With TM, we obtain for the (100) facet of CoPdP (space group P4/nmm, No. 129) (7.1 Å film) a work function Φ of 4.81 eV.
Calculations on the point defect Vac(Sb)^0 in CoNi2InSb (space group P-6m2, No. 187) (30-atom cell) with r2SCAN yield an average outward displacement of the defect's nearest neighbors of -0.287 Å and a largest displacement of a host atom of 1.043 Å.
With r2SCAN, we obtain for the (100) facet of IrNi (space group I41/amd, No. 141) (5.4 Å film) a surface energy per unit area of 2.88 J/m².
Calculations on the (110) facet of YScZnIn (space group F-43m, No. 216) (7.5 Å film) with LDA yield a density of states N(E) averaged over approximately EF ± 0.2 eV of 1.101 states/eV per atom.
With PET-MAD-S 1.6 (machine-learned potential), we obtain for Ti2NbRu6Al3 (space group P-3m1, No. 164) a bulk modulus of 201 GPa.
With r2SCAN+SOC, we obtain for the (111) facet of L12 TaRh3 (space group Pm-3m, No. 221) (8.9 Å film) a work function Φ of 4.93 eV.
With HSEsol+SOC, we obtain for OsRuP4 (space group P2/m, No. 10) a calculated smallest direct gap of 1.755 eV and a directionally averaged hole effective mass (harmonic mean) of 0.332 mₑ.
With HISS, we obtain for SmCuSb2 (space group P4/nmm, No. 129) a total magnetic moment per atom of 1.46 μB/atom.
With optB88-vdW, we obtain for the (101) facet of V8Pt (space group I4/mmm, No. 139) (11.4 Å film) (remark: doubtful: it includes the strain energy of another functional's geometry) a surface energy per unit area of 2.95 J/m².
Calculations on the (100) facet of K2MgGeS4 (space group C2, No. 5) (7.1 Å film) with HISS+SOC yield a calculated smallest direct gap of 4.441 eV.
With r2SCAN, we obtain for the point defect Vac(Bi)^0 in LaAuBi (space group P63/mmc, No. 194) (36-atom cell) a calculated energy gap between occupied and unoccupied states of 0.000 eV.
With mBEEF, we obtain for the point defect H(i)^0 in potassium astatide (space group Fm-3m, No. 225) (32-atom cell) a net μ_spin per cell of 1 Bohr magnetons.
Calculations on the point defect Sn(As) in MgRuAs (space group Pnma, No. 62) (1 in 8) with r2SCAN yield an a of 6.702 Å, a unit-cell edge length b of 4.095 Å, a c lattice constant of 7.212 Å, an average distance from the dopant site to its 9 nearest neighbors of 2.800 Å and a change in average atomic volume of 2.405 %.
With optB88-vdW, we obtain for Hf substituting for Sb in Ag3SbTe4 (space group Pmn21) (1 in 4) a calculated widest DOS gap near the Fermi level EF of 0.902 eV and a calculated energy gap between occupied and unoccupied states of 0.000 eV.
Calculations on the (110) surface of GeTe2 (space group I-42d) (20.5 Å film) with HSEsol+SOC yield a calculated smallest direct gap of 0.413 eV.
Calculations on V substituting for Al in Co2AlSi2 (space group P-3m1) (1 in 6) with r2SCAN+SOC yield a density of states N(E) averaged over approximately EF ± 0.4 eV of 0.294 states/eV per atom.
Calculations on the (010) facet of NaHClBr (space group Cm, No. 8) (6.6 Å film) with r2SCAN yield an electron affinity of 1.53 eV.
With r2SCAN, we obtain for the (11-20) facet of Mn4ZnGaC2 (space group P-6m2, No. 187) (7.1 Å film) a density of states N(E) averaged over approximately EF ± 0.2 eV of 0.436 states/eV per atom, a near-EF spin polarization of -4.04 % and a highest spin moment of any atom of 3.253 Bohr magnetons.
With HSE06, we obtain for the (10-11) facet of lonsdaleite elemental silicon (7.3 Å film, hydrogen-capped) an electron affinity of 3.46 eV.
Calculations on the point defect Cd(Au) in L10 AuCu (1 in 16) with PET-OMAD-S (machine-learned potential) yield a substitutional energy of 0.07 eV.
With HSE06, we obtain for the point defect Ag(Cd) (site 2 of 3) in MgCdS2 (space group P3m1, No. 156) (1 in 9) a calculated widest DOS gap near the Fermi level EF of 2.513 eV and a calculated energy gap between occupied and unoccupied states of 0.000 eV.
Calculations on CaGa4 (space group I4/mmm, No. 139) with PBEsol yield a mean atomic volume of 19.6 Å³/atom.
Calculations on the (10-10) surface of Ca3IrIn3Ge2 (space group P-62m) (19.0 Å film) with HSE06 yield a density of states N(E) averaged over approximately EF ± 0.2 eV of 0.491 states/eV per atom.
Calculations on the point defect Hf(V)^0 in Hf2V3Co (space group R-3m, No. 166) (24-atom cell) with r2SCAN+rVV10+SOC yield a density of states N(E) averaged over approximately EF ± 0.4 eV of 0.915 states/eV per atom.
Calculations on Sc3CoZn2 (space group P4/mmm, No. 123) with HSE06 yield a density of states N(E) averaged over approximately EF ± 0.2 eV of 0.405 states/eV per atom, a near-EF spin polarization of 16.80 % and a highest spin moment of any atom of 1.578 Bohr magnetons.
Calculations on Hf2Zr3Se4Te6 (space group Cm, No. 8) with vdW-DF3-opt2 yield a calculated electronic band gap of 0.00 eV.
Calculations on Cu2HfAs2 (space group P-3m1, No. 164) with r2SCAN+SOC yield a density of states N(E) averaged over approximately EF ± 0.4 eV of 0.170 states/eV per atom.
Calculations on the point defect Vac(Ag)^0 (site 4 of 5) in Ag12CuIn3 (space group P4/mmm, No. 123) (32-atom cell) with r2SCAN yield a density of states N(E) averaged over approximately EF ± 0.4 eV of 0.302 states/eV per atom.
With r2SCAN, we obtain for the point defect Mo(Si) (site 3 of 3) in moissanite-6H (carborundum) (1 in 24) a substitutional energy of 3.97 eV.
Calculations on the point defect Y(Ba) in Ba2Ag3Sn5 (space group C222, No. 21) (1 in 6) with PBEsol yield a density of states N(E) averaged over approximately EF ± 0.4 eV of 0.418 states/eV per atom.
With HSE06, we obtain for the (100) facet of Ta2WB2 (space group P4/mbm, No. 127) (15.2 Å film) a density of states N(E) averaged over approximately EF ± 0.2 eV of 0.286 states/eV per atom.
Calculations on the (010) facet of InGeTe3 (space group P21/m, No. 11) (6.4 Å film) with r2SCAN+D3(BJ)+SOC (remark: doubtful: it includes the strain energy of another functional's geometry) yield a surface energy per unit area of 0.42 J/m².